O dangling bond (backed by one Si) with added F near the interface of SiO2 on Si(001) (model 2), 3.8 Å into the amorphous SiO2 from interface 2
functional: r²SCAN
remark: one site in one model; its depth differs with its charge; the site was built around H, so may be tight; a lower structure may be missing; the passivant doesn't stay bonded at the defect; the defect moves or rebonds away from this site; not checked against measurements
F binding energy (positive if bound) relative to interstitial F 5.4 Å into amorphous SiO2, Fermi level at the VBM of Si: -0.01 eV
binding energy of F referenced to interstitial F (5.4 Å into the amorphous SiO2), Fermi energy at mid-gap of Si, positive = bound: -0.39 eV
F binding energy, EF at the bottom of the Si conduction band, reference interstitial F 5.4 Å into amorphous SiO2, positive when bound: -0.77 eV